r2SCAN+rVV10 run on La6BiSb2Se3 (C2/m) finished: G-modulus = 35.6 GPa, E-modulus = 90.1 GPa, Poisson's ratio = 0.27, density = 6.66 g/cm3, bulk modulus of elasticity = 64.5 GPa, universal anisotropy index (5G_V/G_R + K_V/K_R − 6) = 1.9
DFT-r2SCAN run on Ba6Rh2Pt (P-31m) finished: G-modulus = 9.6 GPa, E-modulus = 25.5 GPa, Poisson's ratio = 0.32, density = 5.49 g/cm3, bulk modulus of elasticity = 24.0 GPa, universal anisotropy index (5G_V/G_R + K_V/K_R − 6) = 0.03